Crystal & Symmetry & System & Method & Result \\
\hline
(001) theta-CuGa₂ surface & - & 17.3 Å film & LDA & workfunction 5.0 eV \\
(001) ruthenia surface & #205 & 4.8 Å film & PBEsol & average nearest-neighbor distance 1.866 Å; film thickness t from the outermost nuclear positions 3.745 Å; minimum distance between any two atoms 1.833 Å \\